Computed values

At the r²SCAN shifted to the HSE06 gap level, K2ThGe2O6 (space group C2/m, #12) shows a nb(589 nm) of 1.82, a refractive index n at 7° from [100] (λ = 589 nm) of 1.82 and a RI at 589 nm (close to the ab-plane normal) of 1.83.